hcp Al (space group P6₃/mmc), 5 GPa by GW (G₀W₀@PBEsol) → calculated E_g 0.0 eV [observed: Al (phase not stated) at ambient pressure: band gap = 0 eV (a metal, no gap)]
Co₅Si₃ (space group Cmmm) by r2SCAN meta-GGA → volume 10 Å^3/atom
PbGe11 (space group C222) by GFN1-xTB (tight binding) → DOS within ~0.4 eV of E_F 0.079 states/eV per atom, G_H 29.40 GPa, modulus of elasticity (Hill average) 76.75 GPa, ν_VRH 0.305, polycrystalline longitudinal elastic wave velocity v_l 4.386 km/s, isotropic aggregate V_S 2.322 km/s
SrCu₂GeS₄ (space group I4̄2m) by DFT (PBEsol) → calculated minimum direct band gap 0.747 eV